Calculated properties

MnCoPtNi in Pmmm, #47 by PW91 -> calculated band gap 0.00 eV
ordered MgS$_{0.5}$Se$_{0.5}$ in P-4m2, #115, uniaxially strained by -1.6% along [001] by PBE0 -> calculated band gap 4.55 eV
PbSnS$_{2}$ in P4mm, #99 by rev-vdW-DF2 -> calculated band gap 0.43 eV [measured: PbSnS2 (Pnma): optical gap 1.05 eV]
ZrCl$_{4}$ in P2/c, #13 by PBE+D3(BJ) -> calculated band gap 3.56 eV